First-principles data

crystal & symmetry & method & gap slope with pressure [meV/GPa] & theoretical gap slope with log volume [eV] & theoretical least direct gap slope with log volume [eV] & log moment slope with log volume & hydrostatic bulk modulus [GPa] \\
\hline
Fe₆O₇F₅ & C2 & r²SCAN+U & -8.6 & 1.01 & 0.88 & 0.16 & 117 \\